When Pd7Al13 (P3m1) is calculated with DFT (r2SCAN), the energy above competing phases is 28 meV/atom, the cohesive energy is 4.45 eV/atom and the states at Fermi level is 0.22 per eV per atom.
When triclinic Y₇TiGeW₇O₃₂ (No. 1) is calculated with r²SCAN+U, the bulk modulus is 144 GPa.
We ran DFT (r2SCAN) on orthorhombic Y₃Zr₂InSn₂ (No. 63) and found that its volume is 26 Å³/atom.
When wurtzite-stannite Cu₂CdGeS₄ is calculated with DFT (r2SCAN), the bulk modulus is 76 GPa.
When Pd3Te2 (Rh3Te2 type, Cmcm) is measured, the density is 9.87 g/cm³ (X-ray density, X-ray diffraction). When rhombohedral Pd₃Te₂ (No. 155) is calculated with DFT (r2SCAN), the density is 8.86 g/cm³, the energy above competing phases is -65 meV/atom, the cohesive energy is 3.77 eV/atom and the states at Fermi level is 0.33 per eV per atom.
When Cl on S's site in MgCdS2 (Pna21) is calculated with the study of a defect in DD-RSH-CAM (with r²SCAN+rVV10's lattice and size correction), the defect's donor level by DD-RSH-CAM, below the conduction-band bottom is 0.34 eV, the defect's acceptor level by DD-RSH-CAM, above the valence-band top is 3.83 eV and the defect's deepest level by DD-RSH-CAM, from the nearer band edge is 0.34 eV.
When cubic Ag₃Ga₃Te₂O₁₂ (No. 230) is calculated with DFT (r2SCAN), the density is 6.59 g/cm³, the energy above competing phases is 63 meV/atom and the cohesive energy is 4.01 eV/atom.
When tetragonal Ba₂ScZr₂N₃ (No. 129) is calculated with DFT (r2SCAN), the computed band gap is 0.0 eV.